First-principles data

| compound | symmetry | case | method | remark | result | measured |
|---|---|---|---|---|---|---|
| cristobalite-type BPO4 | I-4 | Si substituting for B, 1 in 5 | PET-OMat-S (machine-learned potential) | - | ΔE_sub 1.28 eV | - |
| Mg3SnSe4 | Pm-3m | - | WC | - | volume 22.7 Å³/atom | - |
| Cd2SSe | P3m1 | neutral sulfur vacancy, 36-site supercell | PBE+D3(BJ) | - | calculated largest E_g near the Fermi energy 1.296 eV; calculated E_LUMO − E_HOMO 1.296 eV | - |
| ScCd3 | P6_3/mmc | lutetium replacing scandium, 1/6 substitution | optB88-vdW | - | N(E) within ~0.4 eV of E_F 0.605 states/eV per atom | - |
| SnGe | P3m1 | neutral tin vacancy (site 3 of 3), 24-site supercell | r2SCAN meta-GGA | doubtful | N(E) within ~0.4 eV of E_F 0.299 states/eV per atom | - |
| Ga2TeSe | P6_3mc | ultrathin sheet, 2-layer slab | HSE06@PBE | doubtful | IP 5.85 eV | - |
| Bi2O2Se | I4/mmm | (100)-oriented surface, 7.7 Å thick film | PBE+D3(BJ) | - | conduction band minimum below the vacuum level 3.38 eV | - |
| AlSe | C2/m | sheet, 5 layers | HSE06@PBE | - | calculated direct gap E_g,dir 2.869 eV | - |
| pyrite-type PdSe2 | - | - | PW91 | - | N(E) within ~0.4 eV of E_F 0.556 states/eV per atom | - |
| anatase-type ZrO2 | - | (001)-oriented surface, 13.5 Å thick film | SCAN | - | conduction band minimum below the vacuum level 2.61 eV | ZrO2 (phase not stated): electron affinity 2.5 eV |
| Al4PAs3 | Pmm2 | lead replacing aluminum (next to 4 As), 6.25% Pb-doped | GGA-PBEsol | doubtful: the moment doesn't fit the electron count, so bands are partly filled on this k-mesh | total magnetization of the cell 0.824 Bohr magnetons; highest spin magnetic moment among all atomic sites 0.088 Bohr magnetons | - |
| CoNi4Si10 | Immm | neutral nickel vacancy (site 1 of 2), 30-atom cell, μ_i = μ_i(pure element) | GGA-PBEsol | - | defect formation energy 2.62 eV | - |
| YSc2Al3N6 | C2/m | neutral Y-on-Sc antisite, 36-atom cell, from the pure elements | optB88-vdW | doubtful: it includes the strain energy of another functional's geometry | defect formation energy 1.24 eV | - |
| GaAlN2 | Cm | (010)-oriented surface, 7.9 Å thick film | GGA-PBEsol | - | IP 5.79 eV | - |
| α-cristobalite GeO2 | P4_12_12 | (100)-oriented surface, 7.4 Å thick film | HSE06@PBE | - | conduction band minimum below the vacuum level 4.33 eV | - |
| Sc4Ti3O12 | R-3 | - | optB88-vdW | - | calculated band gap 2.60 eV | - |
| SnSi2 | Imma | (100)-oriented surface, H-passivated thin film, t = 4.0 Å | vdW-DF | doubtful: it includes the strain energy of another functional's geometry | surface energy referenced to the bulk and molecular H2 0.133 J/m2 | - |
| AlIn5P3As3 | Cm | - | GGA-PBE | - | formation enthalpy -0.30 eV/atom | - |
| CuS2 | Pa-3 | (001) surface, 5.8 Å film | GGA-PBE | - | average nearest-neighbor distance 2.167 angstrom; slab thickness between the outermost nuclei 4.146 angstrom; minimum interatomic distance 2.057 angstrom | - |
| TaVN | P4/nmm | - | GGA-PBE | without LO-TO splitting | highest Γ-point phonon frequency 536 cm^-1 | - |
| ScIrAs | P31m | neutral arsenic vacancy (next to 6 Ir and 3 Sc), 27-site supercell | GGA-PBEsol | - | mean radial displacement of the defect's first coordination shell (positive outward) -0.157 angstrom; largest displacement magnitude among host-lattice atoms 0.490 angstrom | - |
| TiCu | - | (100)-oriented slab, approximately 8 Å thick | SCAN | - | vacuum work function 3.59 eV | - |
| L12-ordered NiPd3 | - | - | MEAM (force field) | - | Hill-averaged shear modulus G_H 56.28 GPa; polycrystalline Young's modulus (Hill) 153.7 GPa; frequency of the highest optical mode at Γ in the computed cell 219.4 cm^-1; mixing enthalpy (reference states: Ni and Pd, both in space group Fm-3m) 2.894 meV/atom; Poisson's ratio ν_H in the Hill approximation 0.366; isotropic aggregate V_P 4.868 km/s | - |
| YSc2N3 | Immm | (001) surface, 4.9 Å film | r2SCAN meta-GGA | - | surface energy γ 3.50 J/m2 | - |